1. Si defect model 421228 (extra atoms: 1 F, 3 Si and 1 H, net charge: +2): DFT-r2SCAN energy change from the start -0.27 eV